First-principles data

At the GGA-PBE level, orthorhombic CuGaSTe (Aem2, No. 39) shows a computed band gap of 0.0 eV. According to PW91, monoclinic Cu4BiAs3S4 (Pm, No. 6) (+1.6% (001) biaxial strain) has a computed band gap of 0.0 eV. According to LDA (VWN), trigonal WTaSe2Te2 (P3m1, No. 156) (external pressure of 8 GPa) has a density of states within about 0.2 eV of the Fermi level of 0.610 states/eV per atom. At the HSE06@PBE level, MgCdSn2O6 (R3) (+1% biaxial strain in the (0001) plane) shows a computed band gap of 3.0 eV. At the MACE-MPA-0 (machine-learned potential) level, trigonal Hf3Ru3BiAs2 (P3, No. 143) shows an elastic constant C44 of 65.52 GPa, a Poisson's ratio (Hill average) of 0.344, a longitudinal speed of sound in a polycrystal of 4.491 km/s, a transverse speed of sound in a polycrystal of 2.188 km/s and an elastic Debye temperature of 281.4 K. According to GGA-PBEsol, tetragonal ordered SrZr0.5Ti0.5O3 (P4/mcc, No. 124) (+3% (001) biaxial strain) has a mean electron effective mass of 0.73 m_e. At the GGA-PBEsol level, PbHf2SiO8 (P3m1) (on the lattice of PbGe2SiO8) shows a computed band gap of 0.9 eV. According to GGA-PBE, Ba3Cd2Bi3 (P-4m2) has a volume of 40 Å³/atom. According to PET-OMat-S (machine-learned potential), trigonal ordered HgS0.5Te0.5 (P3m1, No. 156) (external pressure of 1.5 GPa) has a volume of 31 Å³/atom. According to r²SCAN, trigonal Al2NP (P3m1, No. 156) (-4.5% (0001) biaxial strain) has a volume of 14 Å³/atom. At the LDA level, tetragonal Si2C3 (I-4m2, No. 119) (+1.2% [001] uniaxial strain) shows a volume of 9 Å³/atom. According to rev-vdW-DF2, a two-dimensional (2D) nanosheet of ordered Sn0.5Ge0.5Se0.5Te0.5 (uniaxial ε = -0.8% along the shortest lattice translation) has an energy relative to the unstrained cell of 0.084 meV/atom and a uniaxial stress, positive in tension of -0.291 N/m. According to GGA-PBEsol, Ca2TiGeN4 (I-4) (-2% biaxial strain in the (001) plane) (remark: doubtful) has a hole mass (harmonic mean over directions) of 2.303 m_e. According to LDA, orthorhombic MgGe2O4 (Imma, No. 74) has a formation energy of -2.1 eV/atom. According to GGA-PBEsol, alpha-germanium(IV) nitride (+3% (11-20) biaxial strain) has a strain normal to the (11-20) plane of -2.153 %. At the PET-OMAD-S (machine-learned potential) level, rhombohedral ordered GaP0.2As0.4Sb0.4 (R3m, No. 160) shows an elastic constant C44 of 29.73 GPa, a Poisson's ratio (Hill average) of 0.262, a Vickers hardness (empirical estimate) of 4.984 GPa, a longitudinal speed of sound in a polycrystal of 4.409 km/s, a transverse speed of sound in a polycrystal of 2.505 km/s and an elastic Debye temperature of 285.9 K.